Simulation summary

At the r²SCAN-D4/SMD//B3LYP-D4 level, the aqueous cleavage of the Si-O bond of Si(CH2NH2)(OH)2-OSiH3 (a cluster model of a low-k film or a silane's monolayer) by OH⁻ (microsolvated by 3 extra waters, 1 mol/L etchant, associative route, not the most favorable path found) (remark: this method missed its lab check) shows a ΔG‡ at 25 °C (maximum rise in G from the reactants or any prior minimum) of 66.5 kJ/mol. At the transition-state theory on optB88-vdW//r²SCAN+rVV10 level, the reaction [C2F3O2]* + HfCl4 → Cl* + [C2F3O2]HfCl3 at a full inhibitor layer of CF3COOH (bound by CF3COOH + OH* → C2O2F3* + H2O; 3.4 per nm²), less one molecule per cell, on amorphous SiO2 with 4.1 OH per nm² (1.45 nm² cell, gas at 10 Pa) (remark: not checked against measurements; one patch of a glass that a learned potential made; the slab has a lower form; with estimated vibrations) shows a common logarithm of the forward reaction rate coefficient (per second, from the adsorbed state) at 250 °C of 1.3. At the r²SCAN+rVV10 level, a Si dangling bond (backed by three C) near the interface of SiO2 on 4H-SiC(1-100) (0.2 Å into the 4H-SiC from interface 1, total charge 0, reaction: Si• + H2 → Si-H + H) (remark: one path at one site in one model; the end was held apart, and is no minimum; the same calculation in HSE06 missed its lab check) shows an E_FS − E(DB⁰) − E(H2, gas) of 0.77 eV. According to LAK on r²SCAN geometries, a Zn atom (bonded to 5 O; 2.51 Å from the defect) at interstitial H (charge +1; as a hydroxyl; nearest metals Ga at 2.4 Å, Zn at 2.5 Å, Zn at 2.7 Å, Zn at 2.8 Å and Ga at 3.0 Å) in a-InGaZnO4 (remark: such values missed their lab check; a learned potential made the glass) has a QCC C_Q for Zn-67 of 28.4 MHz.